compound & symmetry & system & theory & remark & result \\
\hline
N$_2$TiW & P$\bar{6}$ & - & r2SCAN & - & mean atomic volume 10.5 Å³ per atom \\
Li6BiAs & P4/mmm & - & MACE-MPA-0 (machine-learned potential) & - & lowest optical phonon frequency at Γ (imaginary shown as negative) 33.21 cm⁻¹ \\
GaInNSb & Pmc2$_1$ & - & LDA & - & mean density of states in a window of roughly ±0.2 eV centred on E$_F$ 0.123 states/eV per atom \\
Au$_5$CoY$_3$ & R$\bar{3}$ & - & PBE & - & mean atomic volume 20.9 Å³ per atom \\
GaAlN2 & P3m1 & -1% biaxial strain in the (0001) plane & CHGNet 0.3.0 (machine-learned potential) & - & strain energy per atom 2.311 meV atom⁻¹; mean biaxial stress (tension positive) -3.408 GPa \\
Ga5AlN6 & R3 & -2.4% biaxial strain in the (0001) plane, other dimensions held & PBEsol & - & computed minimum direct energy gap 2.476 eV \\
TiTa2Nb3N6 & P3m1 & +1.6% biaxial strain in the (0001) plane, other dimensions held & PBEsol & - & mean density of states in a window of roughly ±0.4 eV centred on E$_F$ 0.317 states/eV per atom; strain energy per atom 12.95 meV atom⁻¹; mean biaxial stress (tension positive) 12.13 GPa \\
AlH$_3$ & R$\bar{3}$c & (0001) plane strained biaxially by -2.4%, remaining dimensions unchanged & LDA & without LO-TO splitting & highest Γ-point phonon frequency 1901 cm⁻¹ \\
alpha-LiAlO2 & R-3m & -1% biaxial strain in the (0001) plane & rigid-ion Morse (force field) & - & strain energy per atom 2.663 meV atom⁻¹; mean biaxial stress (tension positive) -5.464 GPa \\
SSe$_3$Te$_2$Zn$_6$ & P3m1 & - & PET-OMat-S+D3(BJ) (machine-learned potential) & - & lowest optical phonon frequency at Γ (imaginary shown as negative) 24.99 cm⁻¹ \\
C$_4$Mg$_3$Ru & Immm & - & MACE-MPA-0 (machine-learned potential) & - & formation energy from the elements 0.20 eV/atom \\
HfO$_6$Sr$_2$Zr & I4/m & under biaxial strain of -1% in the (001) plane & PBE & doubtful & harmonic average of the effective mass of holes over crystal directions 2.453 m₀ \\
OsPTi & P$\bar{6}$2m & (10$\bar{1}$0) plane strained biaxially by -3%, remaining dimensions unchanged & PBEsol & - & strain energy per atom 51.27 meV atom⁻¹; mean biaxial stress (tension positive) -20.85 GPa \\
ordered In0.5Ga0.25Al0.25P & #160 & at 3 gigapascals & LDA & - & computed minimum direct energy gap 0.792 eV \\
AlAsGaSb & R3m & - & PBE+D3(BJ) & - & formation energy from the elements -0.19 eV/atom \\
BaCaTi2O6 & I-42m & - & LDA & - & computed energy gap 1.96 eV \\